Calculated properties

Crystal & System & Functional & Result \\
\hline
aqueous [HfF4(OH)2]²⁻ & octahedral, singlet & B3LYP-D4/C-PCM with 12 explicit outer waters & mean Hf–F bond distance 2.059 angstrom; d$_{avg}$(Hf–OH) 2.069 angstrom; number of H-bonds donated by the solute to the outer waters 1; number of hydrogen bonds accepted from outer-sphere water molecules 8 \\
aqueous-phase [HfF$_2$(H$_2$O)$_6$]2+ & DD-8 geometry, singlet & B3LYP-D4/C-PCM with 12 explicit outer waters & mean Hf–F bond distance 1.998 angstrom; average hafnium–water bond length 2.289 angstrom; number of H-bonds donated by the solute to the outer waters 11; number of hydrogen bonds accepted from outer-sphere water molecules 1 \\
aqueous [HfF(OH)4(H2O)2]⁻ & capped trigonal prismatic, singlet & B3LYP-D4/C-PCM with 12 explicit outer waters & mean Hf–F bond distance 2.076 angstrom; d$_{avg}$(Hf–OH) 2.122 angstrom; average hafnium–water bond length 2.349 angstrom; number of H-bonds donated by the solute to the outer waters 4; number of hydrogen bonds accepted from outer-sphere water molecules 10 \\